Calculated properties

Crystal, Functional, Remark, Result
amorphous Sn0.75Zr0.11In0.09Zn0.05Ox, r2SCAN+rVV10, a learned potential made the glass; this method failed its lab check; its conductivities tend to be low, κ_AF at 600 K 0.958 W/m-K
amorphous Te0.85Sb0.15, r2SCAN+rVV10, a learned potential made the glass; this method failed its lab check; its conductivities tend to be low, κ_AF at 600 K 0.151 W/m-K
amorphous Al0.61Zr0.25Ti0.14Ox, r2SCAN+rVV10, a learned potential made the glass; this method failed its lab check; its conductivities tend to be low, κ_AF at 600 K 1.46 W/m-K
"amorphous SiBNH (atomic ratio Si:B:N:H = 15:17:38:30, 1.950 g/cc)", r2SCAN+rVV10, a learned potential made the glass; this method failed its lab check; its conductivities tend to be low, κ_AF at 100 K 0.313 W/m-K; κ_AF at 150 K 0.466 W/m-K; κ_AF at 200 K 0.586 W/m-K; κ_AF at 250 K 0.681 W/m-K; κ_AF at 400 K 0.865 W/m-K; κ_AF at 500 K 0.936 W/m-K
amorphous Te0.37Ge0.36Si0.27, r2SCAN+rVV10, a learned potential made the glass; this method failed its lab check; its conductivities tend to be low, κ_AF at 600 K 0.184 W/m-K
amorphous Hf0.56La0.37Si0.07Ox, r2SCAN+rVV10, a learned potential made the glass; this method failed its lab check; its conductivities tend to be low, κ_AF at 100 K 0.393 W/m-K; κ_AF at 150 K 0.525 W/m-K; κ_AF at 200 K 0.620 W/m-K; κ_AF at 250 K 0.686 W/m-K; κ_AF at 400 K 0.787 W/m-K; κ_AF at 500 K 0.817 W/m-K
amorphous Ta72W28 oxide, r2SCAN+rVV10, a learned potential made the glass; this method failed its lab check; its conductivities tend to be low, κ_AF at 600 K 0.674 W/m-K
amorphous Ge23As7Se39S31, r2SCAN+rVV10, a learned potential made the glass; this method failed its lab check; its conductivities tend to be low, κ_AF at 600 K 0.149 W/m-K
amorphous Si84Mg16 oxynitride with 30% N, r2SCAN+rVV10, a learned potential made the glass; this method failed its lab check; its conductivities tend to be low, κ_AF at 600 K 1.36 W/m-K
amorphous C59H41 at 1.643 g/cm³, r2SCAN+rVV10, a learned potential made the glass; this method failed its lab check; its conductivities tend to be low, κ_AF at 100 K 0.313 W/m-K; κ_AF at 150 K 0.480 W/m-K; κ_AF at 200 K 0.628 W/m-K; κ_AF at 250 K 0.755 W/m-K; κ_AF at 400 K 1.03 W/m-K; κ_AF at 500 K 1.14 W/m-K
amorphous As37Se46Te17, r2SCAN+rVV10, a learned potential made the glass; this method failed its lab check; its conductivities tend to be low, κ_AF at 100 K 0.130 W/m-K; κ_AF at 150 K 0.137 W/m-K; κ_AF at 200 K 0.141 W/m-K; κ_AF at 250 K 0.142 W/m-K; κ_AF at 400 K 0.144 W/m-K; κ_AF at 500 K 0.144 W/m-K
amorphous Si0.59Ge0.24Al0.17Ox, r2SCAN+rVV10, a learned potential made the glass; this method failed its lab check; its conductivities tend to be low, κ_AF at 600 K 0.911 W/m-K
amorphous Si9N (2.528 g/cc), r2SCAN+rVV10, a learned potential made the glass; this method failed its lab check; its conductivities tend to be low, κ_AF at 100 K 0.436 W/m-K; κ_AF at 150 K 0.585 W/m-K; κ_AF at 200 K 0.673 W/m-K; κ_AF at 250 K 0.726 W/m-K; κ_AF at 400 K 0.797 W/m-K; κ_AF at 500 K 0.815 W/m-K
amorphous Sn0.59Mg0.21Si0.2Ox, r2SCAN+rVV10, a learned potential made the glass; this method failed its lab check; its conductivities tend to be low, κ_AF at 600 K 0.880 W/m-K
amorphous Zn0.79In0.13Mg0.08Ox, r2SCAN+rVV10, a learned potential made the glass; this method failed its lab check; its conductivities tend to be low, κ_AF at 100 K 0.476 W/m-K; κ_AF at 150 K 0.606 W/m-K; κ_AF at 200 K 0.693 W/m-K; κ_AF at 250 K 0.752 W/m-K; κ_AF at 400 K 0.839 W/m-K; κ_AF at 500 K 0.864 W/m-K
amorphous Ta0.27Te0.73Ox, r2SCAN+rVV10, a learned potential made the glass; this method failed its lab check; its conductivities tend to be low, κ_AF at 600 K 0.637 W/m-K
amorphous Al0.8Mg0.14Zr0.06Ox, r2SCAN+rVV10, a learned potential made the glass; this method failed its lab check; its conductivities tend to be low, κ_AF at 600 K 1.74 W/m-K
amorphous Ta0.5Nb0.3Bi0.2Ox, r2SCAN+rVV10, a learned potential made the glass; this method failed its lab check; its conductivities tend to be low, κ_AF at 600 K 0.720 W/m-K
amorphous Si0.92Al0.08Ox, r2SCAN+rVV10, a learned potential made the glass; the cells have voids; this method failed its lab check; its conductivities tend to be low, κ_AF at 600 K 1.15 W/m-K
amorphous Se0.66As0.23Ge0.11, r2SCAN+rVV10, a learned potential made the glass; this method failed its lab check; its conductivities tend to be low, κ_AF at 600 K 0.143 W/m-K
amorphous Te0.75In0.17Se0.08, r2SCAN+rVV10, a learned potential made the glass; this method failed its lab check; its conductivities tend to be low, κ_AF at 600 K 0.137 W/m-K
amorphous C74H26 at 1.792 g/cm³, r2SCAN+rVV10, a learned potential made the glass; this method failed its lab check; its conductivities tend to be low, κ_AF at 100 K 0.343 W/m-K; κ_AF at 150 K 0.563 W/m-K; κ_AF at 200 K 0.763 W/m-K; κ_AF at 250 K 0.935 W/m-K; κ_AF at 400 K 1.30 W/m-K; κ_AF at 500 K 1.44 W/m-K
amorphous silicon aluminum oxynitride (Si0.89Al0.11O0.669N0.851), r2SCAN+rVV10, a learned potential made the glass; this method failed its lab check; its conductivities tend to be low, κ_AF at 100 K 0.474 W/m-K; κ_AF at 150 K 0.748 W/m-K; κ_AF at 200 K 0.956 W/m-K; κ_AF at 250 K 1.11 W/m-K; κ_AF at 400 K 1.39 W/m-K; κ_AF at 500 K 1.49 W/m-K
amorphous N55Si45 at 3.076 g/cm³, r2SCAN+rVV10, a learned potential made the glass; this method failed its lab check; its conductivities tend to be low, κ_AF at 600 K 1.88 W/m-K